r2SCAN molecular dynamics predicts that the Si recoil in Si3N4 (β-Si3N4 structure, PKA coordinated by 4 N, 182-atom supercell, 0 K, recoil away from a bonded neighbor ~3° off that bond axis, 68° from the direction to a bonded atom, 87° from the c axis, impact parameter 1.4 Å with the N atom 4.8 Å ahead, single trajectory at a PKA energy of 39.1 eV) has a potential energy relative to the perfect crystal at 37.49 fs of 27.41 eV, a potential energy relative to the perfect crystal at 56.47 fs of 30.57 eV, a potential energy relative to the perfect crystal at 82.12 fs of 30.21 eV, a potential energy relative to the perfect crystal at 124.63 fs of 27.38 eV and a potential energy relative to the perfect crystal at 185 fs of 26.41 eV.
r2SCAN molecular dynamics gives the O recoil in HfO2 (monoclinic baddeleyite structure, axes a < b < c, β = 99°, bonded to 3 Hf, 192-atom cell at 0 K, kicked along [-1 -0.35 0.36], 68° from pointing at a bonded neighbour, on a line that passes 0.8 Å from the Hf atom 3.5 Å ahead, one trajectory after a recoil of 35.7 eV) a potential energy relative to the perfect crystal at 2.71 fs of 1.42 eV, a potential energy relative to the perfect crystal at 3.8 fs of 2.50 eV, a potential energy relative to the perfect crystal at 5.46 fs of 4.28 eV, a potential energy relative to the perfect crystal at 8.33 fs of 7.66 eV, a potential energy relative to the perfect crystal at 12.68 fs of 19.66 eV and a potential energy relative to the perfect crystal at 18.58 fs of 15.40 eV.
HSE06 on r2SCAN geometries gives the Si recoil in cubic Si in Fd-3m (individual trajectory, 144-atom cell, T = 0 K, struck atom bound to 4 Si atoms and given 17.2 eV of kinetic energy, directed about 3° from [210] and 38° from the direction of a bonding partner, Si atom 3.6 Å forward along the recoil axis at a lateral offset of 1.4 Å) (remark: not checked against measurements) a maximum potential energy along the trajectory relative to the perfect crystal of 15.15 eV.
HSE06 on r2SCAN geometries predicts that the C recoil in cubic SiC in F-43m (E_recoil = 20.6 eV, single run, T = 0 K, N = 184 atoms, CN = 4 (Si), PKA direction [0.17 -1 0.01], 48° off the PKA→Si bond vector, impact parameter b = 0.7 Å to C 4.3 Å ahead) (remark: not checked against measurements) has a maximum potential energy along the trajectory relative to the perfect crystal of 18.56 eV.
DFT-r2SCAN predicts that the Si recoil in cubic ordered Si0.5Ge0.5 in F-43m (E_recoil = 10.9 eV, single run, T = 0 K, N = 144 atoms, CN = 4 (Ge), PKA direction [0.34 0.92 -1], 49° off the PKA→Ge bond vector, impact parameter b = 1.0 Å to Si 3.8 Å ahead) (remark: not checked against measurements) has a maximum potential energy along the trajectory relative to the perfect crystal of 9.51 eV.
DFT-r2SCAN gives the N recoil in hexagonal AlN in P63mc (wurtzite lattice, 4 Al nearest neighbours, simulation cell of 192 atoms at 0 K, initial velocity at roughly 3° to [10-10] and 59° to the direction towards a bonded neighbour, along a line passing 0.5 Å from the Al atom 3.6 Å in front, a single 15.7 eV recoil event) (remark: not checked against measurements) a maximum potential energy along the trajectory relative to the perfect crystal of 13.58 eV.
DFT-r2SCAN gives the C recoil in cubic C in Fd-3m (single 39.1 eV recoil along [-1 -0.52 -0.09] in a 184-atom cell at 0 K, 4-fold C coordination, launched 43° from the vector to a bonded neighbour, initial line of flight passing 0.8 Å from the C atom 2.4 Å ahead) (remark: not checked against measurements) a maximum potential energy along the trajectory relative to the perfect crystal of 33.63 eV.
HSE06 on r2SCAN geometries gives a recoiling As atom in GaAs in F-43m (bonded to 4 Ga, 144-atom cell at 0 K, kicked about 3° off [110], 33° from pointing at a bonded neighbour, on a line that passes 0.2 Å from the As atom 4.0 Å ahead, one trajectory after a recoil of 27.1 eV) (remark: not checked against measurements) a maximum potential energy along the trajectory relative to the perfect crystal of 20.67 eV.